Computed values

We ran GW (G0W0@HSE06) on Cu$_3$AsSeS$_3$ [Cm, monoclinic] and found that its calculated band gap is 0.62 eV.
We ran HSE06 on ScTa$_6$Cl$_{18}$ [R$\bar{3}$, rhombohedral] and found that its calculated band gap is 0.69 eV.